| Crystal | Method | Remark | Result |
|---|---|---|---|
| Os(0001) bonded to Ca-terminated orthorhombic perovskite-structured CaZrO₃(010) | r²SCAN+rVV10 | this method failed a lab check: a work of adhesion's change between two substrates | ideal work of separation 1.35 J m⁻²; W_adh (upper limit 2 × metal surface energy) 1.35 J m⁻²; Young contact angle θ_Y 129 deg |
| hexagonal perovskite Ba₅Nb₄O₁₅(0001) deposited on cubic Ba₂MgWO₆(111) | r²SCAN+rVV10 | - | ideal work of separation 1.90 J m⁻²; minimum atom–atom distance between film and substrate 2.18 angstrom; interface dipole Δ -0.356 eV |